First-principles data

LiCoF4 in P2_1/c by DFT-r2SCAN -> ρ 3.69 g cm⁻³, energy relative to competing phases -21 meV per atom, cohesive energy Ec 4.17 eV atom⁻¹
BaPt5In2 in Pnma by DFT-r2SCAN -> ρ 13.53 g cm⁻³, energy relative to competing phases 60 meV per atom, cohesive energy Ec 5.03 eV atom⁻¹, D(EF) 0.36 per eV per atom
Mg3ScN3 in R-3 by DFT-r2SCAN -> ρ 3.11 g cm⁻³, cohesive energy Ec 4.44 eV atom⁻¹
MgFeO2 in Fddd by r²SCAN+U -> ρ 4.77 g cm⁻³, energy relative to competing phases 19 meV per atom
ReFeNi2 in P-1 by DFT-r2SCAN -> ρ 12.55 g cm⁻³, energy relative to competing phases 86 meV per atom, cohesive energy Ec 5.41 eV atom⁻¹, D(EF) 0.63 per eV per atom
RuInSn2 in I4/mmm, no spin by DFT-r2SCAN -> ρ 8.21 g cm⁻³, cohesive energy Ec 3.87 eV atom⁻¹, D(EF) 0.401 per eV per atom
LaNbSn2 in Cmcm by DFT-r2SCAN -> ρ 7.13 g cm⁻³, energy relative to competing phases 67 meV per atom, cohesive energy Ec 4.76 eV atom⁻¹, D(EF) 0.54 per eV per atom
Zr3MoN6 in Pmn2_1 by DFT-r2SCAN -> ρ 6.99 g cm⁻³, energy relative to competing phases 164 meV per atom, cohesive energy Ec 6.38 eV atom⁻¹, D(EF) 0.08 per eV per atom
NiFeHfO5 in Pc by r²SCAN+U -> ρ 6.97 g cm⁻³, energy relative to competing phases 65 meV per atom
Li2Y2FeS5 in Cm by DFT-r2SCAN -> ρ 3.35 g cm⁻³, energy relative to competing phases 24 meV per atom
Cr2SiBi in C2/m by r²SCAN+rVV10 -> ρ 7.95 g cm⁻³, energy relative to competing phases 107 meV per atom, cohesive energy Ec 3.77 eV atom⁻¹, D(EF) 0.49 per eV per atom
MgCr2ZrTe5 in C2/m by r²SCAN+rVV10 -> ρ 6.12 g cm⁻³, energy relative to competing phases 36 meV per atom, cohesive energy Ec 3.81 eV atom⁻¹, D(EF) 0.31 per eV per atom
Fe2VO5 in C2/c by r²SCAN+U -> ρ 4.10 g cm⁻³
Ti4Mn4H in I4/mmm by DFT-r2SCAN -> ρ 5.88 g cm⁻³, energy relative to competing phases 32 meV per atom, cohesive energy Ec 3.94 eV atom⁻¹, D(EF) 0.86 per eV per atom
TaCN3 in Pnma by r²SCAN+rVV10 -> ρ 6.38 g cm⁻³, energy relative to competing phases 43 meV per atom, cohesive energy Ec 6.76 eV atom⁻¹
Hf3O4 in P-6m2 by DFT-r2SCAN -> ρ 9.04 g cm⁻³, energy relative to competing phases 330 meV per atom, cohesive energy Ec 7.29 eV atom⁻¹, D(EF) 0.21 per eV per atom